Calculations on the reaction GeH2(g) + H* → GeH3* (insertion in a surface bond) at a surface Si atom that is rebonded to a step on H-covered Si(001)-2×1 with rebonded SB steps (4.73 nm² cell) with r2SCAN+rVV10 yield a length of the new Ge-Si bond in the product of 2.37 Å and a length of the new Ge-H bond in the product of 1.53 Å.